With PET-OMat-S (machine-learned potential), we obtain for GaGeSbTe$_{4}$ (I$\bar{4}$m2, tetragonal) a V/N of 30 Å^3/atom.